Q: What does HSE (33% exact exchange) give for cubic GaN, doped with 10^15.5 cm⁻³ Mg, grown at 850 °C with anion share 1 and 10^0 bar of hydrogen, annealed at 850 °C (remark: hydrogen from H2 or its compound with the anion, whichever gives it the lower chemical potential)?
A: The acceptor energy level is 0.351 eV.

Q: What does VASP (PBEsol with hybrid band edges) give for aluminum-doped 4H-SiC with a doping concentration of 10^17.9 cm⁻³, annealed at 1400 °C after growth at 1400 °C, an anion share of 1 and a hydrogen pressure of 10^−2.5 bar (remark: hydrogen from H2 or its compound with the anion, whichever gives it the lower chemical potential)?
A: The log10 of the p-type carrier density in 1/cm³ is 15.82, the log10 of the number of compensating elementary charges per cm³ is 12.87, the decimal logarithm of the solubility in atoms per cubic centimetre is 19.02 and the supersaturation Δμ is -0.693 eV.

Task: estimate the r²SCAN+rVV10 result for Lu2HgS4 [Pnma].
Answer: total magnetic moment per atom 0.00 μB/atom

Q: What does PBE give for H in Rh at +0.75 GPa (c_Ti = 10000 ppm, T = 150 °C) (remark: positive pressure is hydrostatic tension)?
A: The trap binding energy E<sub>b</sub> is 0.0322 eV.

Q: What does r²SCAN+rVV10 give for defect chalcopyrite ZnGa<sub>2</sub>S<sub>4</sub> [I-4]?
A: The ΔE<sub>f</sub> is -0.89 eV per atom.

Q: What does r²SCAN, against HSE06's band edges give for Li on Zn's site in Zn3S2Cl2 [Pmmm]?
A: The position of the defect's donor level below E<sub>CBM</sub> is 4.07 eV, the dopant acceptor level above the valence band maximum is 1.13 eV and the distance of the deepest charge transition level from the closer band edge is 1.13 eV.

Q: What does r2SCAN give for Ga<sub>2</sub>AlP<sub>3</sub> [Cmc2<sub>1</sub>]?
A: The ΔE<sub>f</sub> is -0.59 eV per atom.

Task: estimate the PET-MAD, on structures that it relaxed and DFT didn't result for a (001) slab of ThCo<sub>2</sub>Si<sub>2</sub> [I4/mmm] (remark: on the Th side of (001), nearest to Si).
Answer: MLIP activation barrier E<sub>a</sub> for dissociation of adsorbed N<sub>2</sub> at MLIP-optimized geometries 0.52 eV and dissociative adsorption energy of N<sub>2</sub> with fragments on neighboring sites, relaxed and evaluated with a machine-learned potential -2.33 eV

Q: What does VASP (PBE+U) give for the As dopant in Ga<sub>34</sub>In<sub>2</sub>N<sub>36</sub>?
A: The defect level above the VBM is 0.2097 eV, the E<sub>b</sub> (hole capture) is 3.69e-05 eV and the log₁₀ of the hole capture rate constant is -6.24 cm³/s.

Task: estimate the r2SCAN result for FeSi-type ZrSb.
Answer: ΔE<sub>f</sub> -0.81 eV per atom

Task: estimate the r²SCAN+rVV10 result for a (11-20) slab of HgAs<sub>2</sub>O<sub>6</sub> [P-31m].
Answer: surface energy 0.93 J/m2

Q: What does r2SCAN give for NpHg2Cd2 [R-3m]?
A: The ΔE<sub>f</sub> is -0.18 eV per atom.

Q: What does PBE give for a (110) slab of B2 CoAl [Pm-3m] (spin-paired calculation)?
A: The WF is 4.85 eV.

Q: What does r²SCAN+rVV10 give for Y<sub>7</sub>S<sub>8</sub> [Fm-3m]?
A: The crystallographic density D<sub>x</sub> is 4.39 g/cm3, the energy above the convex hull of competing phases is -4 meV/atom, the cohesion energy is 6.05 eV per atom and the density of states at the Fermi energy is 0.31 per eV per atom.

Q: What does r2SCAN give for Sr3Pd2As2 [Immm]?
A: The calculated energy band gap is 0.00 eV.

Q: What does PBE-D3(BJ) give for LAU-type AlAsO4 at 270 K and 1 bar?
A: The energy relative to quartz is 13.2 kJ/mol per T.

Q: What does our DFT code (LDA) give for ⅔ H + ⅓ Sb on Ge(111) at −1% strain?
A: The surface grafting energy is -0.185 eV per site.

Q: What does r²SCAN+rVV10 give for Na<sub>2</sub>ZrI<sub>6</sub> [R-3]?
A: The calculated energy band gap is 2.05 eV.

Task: estimate the r2SCAN result for Hg<sub>2</sub>GeO<sub>4</sub> [Fddd].
Answer: ΔE<sub>f</sub> -1.01 eV per atom

Task: estimate the r2SCAN result for ZnBeS<sub>2</sub> [Pmc2<sub>1</sub>].
Answer: ΔE<sub>f</sub> -1.06 eV per atom

Task: estimate the HSE (32% exact exchange) with Kumagai-Oba charge correction result for the Sn dopant in Al<sub>30</sub>Ga<sub>16</sub>B<sub>2</sub>N<sub>48</sub>.
Answer: depth of the (+/−) level 0.281 eV, effective correlation energy U -0.0548 eV and photoionization energy 1.46 eV

Q: What does r²SCAN+rVV10 give for ZnNiSb<sub>2</sub>F<sub>16</sub> [P-1]?
A: The calculated energy band gap is 1.67 eV.

Task: estimate the r²SCAN+rVV10 result for Zr(HPO<sub>3</sub>)<sub>2</sub> [P-3m1].
Answer: total magnetic moment per atom 0.00 μB/atom

Q: What does r2SCAN give for Li<sub>11</sub>Rh<sub>7</sub>Pt<sub>4</sub>Ga<sub>22</sub> [C2/m]?
A: The V/N is 13.8 A^3/atom.

Q: What does PBE give for a (310) slab of LiPt [Pm-3m]?
A: The WF is 3.61 eV.

Task: estimate the VASP (PBEsol, Makov-Payne) result for 3-fold V<sub>O</sub> beside both dopants in (Ti, Mg) co-doped polar HfO<sub>2</sub> with Δμ(O) = −4 eV.
Answer: thermal ionisation energy of the first trapped electron 1.50 eV, effective correlation energy U 0.734 eV and E<sub>b</sub> 1.89 eV

Task: estimate the r2SCAN result for YRuGe [P4/nmm].
Answer: V/N 19.8 A^3/atom

Task: estimate the r2SCAN result for RhSn<sub>4</sub> [Ccce].
Answer: calculated energy band gap 0.00 eV

Q: What does r²SCAN+rVV10 give for a (100) slab of La<sub>2</sub>NiI [Pnma]?
A: The surface energy is 0.41 J/m2.

Task: estimate the r2SCAN result for a (331) slab of ZrPt<sub>2</sub>Zn [Fm-3m].
Answer: surface energy 1.51 J/m2

Task: estimate the RPBE result for a (10-10) slab of LaPd<sub>2</sub>Ga<sub>3</sub> [P6/mmm].
Answer: dissociative chemisorption energy of CH<sub>4</sub> with fragments on neighbouring sites at the RPBE level 0.77 eV

Q: What does r²SCAN+rVV10 give for Ba<sub>2</sub>OsO<sub>4</sub> [I4/mmm]?
A: The V/N is 15.2 A^3/atom.